Within r²SCAN, an O atom (bonded to 1 Ga and 3 Zn; 2.88 Å from the defect) at interstitial H (charge -1; as H on metal; nearest metals Zn at 1.7 Å, Zn at 1.8 Å, Zn at 3.5 Å, Ga at 3.6 Å and In at 3.7 Å) in amorphous InGaZnO₄ with a low mass density of 5.24 g cm⁻³ (remark: such values missed their lab check; a learned potential made the glass; usually not the lowest form at this charge; includes a lasting rearrangement of the glass) is found to have a ¹⁷O C_Q of 3.38 MHz and an asymmetry parameter η of the electric field gradient tensor of 0.60.